Computed values

DFT-PBE predicts that orthorhombic Bi$_{2}$TiZr$_{2}$Mg [Immm, No. 71] (+2% equibiaxial strain in (001)) has a lattice parameter a of 4.253 angstrom, a lattice parameter b of 4.535 angstrom, a c-axis lattice parameter of 14.73 angstrom, a theoretical density of 7.864 g/cc, a mean nearest-neighbour (NN) spacing of 3.011 angstrom and a shortest center-to-vertex distance in the Ti coordination polyhedron of 3.091 angstrom. rev-vdW-DF2 gives Ge8SSe3Te4 [Pm] a harmonic mean of the directional hole effective masses of 0.281 m₀. DFT-r2SCAN predicts that tetragonal Al$_{8}$Ni$_{4}$Co$_{3}$Rh [P4/mmm, No. 123] (ε_[001] = +2.4%, uniaxial) has a calculated band gap E$_{g}$ of 0.0 eV. DFT-PBEsol predicts that monoclinic Zn$_{2}$Cd$_{3}$S$_{3}$Se$_{2}$ [Cm, No. 8] (ε = +2.25% along [001], all other strain components zero) has a m$_{e}$* of 0.10 m₀.